Computed values

Fe14NiCoN4 [I4/mmm]
functional: r2SCAN
remark: doubtful: it includes the strain energy of another functional's geometry
energy of mixing from CoFe7N2 and NiFe7N2 in the P4/mmm structure: -1.959 meV/atom